DFT results

gas-phase dissociation SnH2(NMe3) → SnH(NMe3) + H by B2GP-PLYP-D3(BJ)//ωB97X-D3(BJ) (remark: not checked against measurements) -> bond dissociation energy at 0 K 2.68 eV
beta-Ga2O3 [C2/m], Fe on Ga's site, octahedral Ga site, neutral, 5 unpaired electrons, averaged over directions by PBEsol (partly with r2SCAN force constants) + T-matrix and Boltzmann transport (remark: the same calculation in r2SCAN missed its lab check; leaves out scattering by the defect's spin or reorientation; the change in the bonds probably reaches beyond the atoms calculated) -> lattice thermal conductivity at 300 K (1e17 defects/cm³) 17.0 W/(m K), lattice thermal conductivity at 300 K (1e18 defects/cm³) 17.0 W/(m K), lattice thermal conductivity at 300 K (1e19 defects/cm³) 17.0 W/(m K), lattice thermal conductivity at 300 K (1e20 defects/cm³) 16.8 W/(m K), lattice thermal conductivity at 300 K (1e21 defects/cm³) 15.7 W/(m K)
CoCp(CO)2 adsorbed on amorphous HfO2 with 6.7 OH per nm², molecularly adsorbed at 0.84 per nm² by r2SCAN+rVV10 in VASP (remark: not checked against measurements; one small patch, and a learned potential made the glass) -> adsorption energy (negative if bound) -1.03 eV
gaseous Ga(OiPr), name: isopropoxogallium by binary-encounter-Bethe (BEB) theory on Hartree-Fock orbitals with an ωB97M-V threshold (remark: not checked against measurements) -> total electron-impact ionization cross section at 10 eV 0.163 Å², total electron-impact ionization cross section at 12 eV 0.607 Å², total electron-impact ionization cross section at 15 eV 1.71 Å², total electron-impact ionization cross section at 20 eV 4.32 Å², total electron-impact ionization cross section at 30 eV 8.17 Å², total electron-impact ionization cross section at 50 eV 11.5 Å²
freestanding (110)-oriented Hf$_{0.5}$Zr$_{0.5}$O$_2$ thin film 8 cation layers thick, cut from the ferroelectric orthorhombic Pca2_1 phase, polar axis along c, alternating Hf and Zr planes, 1 HF adsorbed per 37 Å² surface cell on each side by one-shot HSE06 on r2SCAN+rVV10 orbitals and geometries (remark: not checked against measurements; sensitive to the arrangement of H) -> change in ionisation energy from the bare film (from the bulk band edge, mean of both faces) 1.44 eV
gas-phase oxidative addition CoCp(CO) + SiH2Cl2 → CoH(SiHCl2)Cp(CO) by ωB97X-D3(BJ) -> Si-H distance (broken bond, in the product) 2.08 Å, Si-H Mayer bond order (broken bond, in the product) 0.19, Co-Si distance (new bond in the product) 2.17 Å, Co-Si Mayer bond order (new bond in the product) 0.83, Co-H distance (new bond in the product) 1.47 Å, Co-H Mayer bond order (new bond in the product) 0.68
the reaction CH2C(C)N* → CH2CC* + N* on Al-terminated Al3Ta(110) by harmonic transition-state theory on optB88-vdW//rev-vdW-DF2 (remark: the same calculation in rev-vdW-DF2 missed its lab check on barriers) -> log10 of the forward rate constant in s⁻¹ (200 °C) 0.5, log10 of the forward rate constant in s⁻¹ (300 °C) 2.8, log10 of the forward rate constant in s⁻¹ (400 °C) 4.5, log10 of the backward rate constant in s⁻¹ (300 °C, per site at unit coverages) 5.7
reaction Ni(iPr-amd)2* → Ni(CH3CH(CH2)NC(CH3)NCH(CH3)CH3)(iPr-amd)* + H* on Al/Ni-terminated NiAl(110), iPr-amd: N,N'-diisopropylacetamidinate by rev-vdW-DF2 (remark: this method puts whole depositions too far uphill) -> reaction energy (each species adsorbed separately) -0.84 eV